First-principles data

Compound	Symmetry	Theory	Remark	Mixing enthalpy with respect to C2/m Sc2Ga2SiO8 and C2/m Sc2Al2SiO8 [meV atom⁻¹]
Sc2AlGaSiO8	Cm	PBEsol0	doubtful: it includes the strain energy of another functional's geometry	2.758